PBE predicts that LiPSe2 (space group C2/m) has a formation energy of -0.50 eV/atom.

PBEsol+D3(BJ) gives InGa2AlP4 (space group P-4m2) a formation energy of -0.33 eV/atom.

PBEsol predicts that Ga2TiScO6 (space group R3) has a formation energy of -2.55 eV/atom.

r²SCAN predicts that ordered PbS0.25Se0.5Te0.25 (space group Pmm2) (remark: doubtful: it includes the strain energy of another functional's geometry) has a formation energy of -0.59 eV/atom.

SevenNet-l3i5 (machine-learned potential) gives WInN2 (space group P63/mmc) a formation energy of -0.12 eV/atom.

PET-OMat-S (machine-learned potential) gives Co6TiGe3Si3 (space group P3m1) a formation energy of -0.42 eV/atom.

PBEsol gives ordered Hf0.5Zr0.5GeO4 (space group I-4m2) a formation energy of -2.69 eV/atom.

PBEsol predicts that GeTiO3 (space group Pm-3m) has a formation energy of -2.07 eV/atom.

PBEsol predicts that Sn4Cu3Au (space group Pmma) has a formation energy of -0.08 eV/atom.

revPBE predicts that ordered K0.5Na0.5HS (space group Pm) (remark: doubtful: it includes the strain energy of another functional's geometry) has a formation energy of -0.75 eV/atom.

PBE predicts that VTi2Hf2N5 (space group R-3m) has a formation energy of -1.56 eV/atom.

PET-OMat-S (machine-learned potential) gives ordered NiGe0.5Si0.5 (space group P21) a formation energy of -0.26 eV/atom.

PBEsol predicts that In6AsSb5 (space group Pm) has a formation energy of -0.09 eV/atom.

PBE gives CdRbF3 (space group Pm-3m) (remark: doubtful: it includes the strain energy of another functional's geometry) a formation energy of -2.39 eV/atom.

PBE predicts that ordered In0.6Al0.4As (space group Imm2) (remark: doubtful: it includes the strain energy of another functional's geometry) has a formation energy of -0.32 eV/atom.

LDA predicts that NbZr4CrN6 (space group P-3m1) (remark: doubtful: it includes the strain energy of another functional's geometry) has a formation energy of -2.02 eV/atom.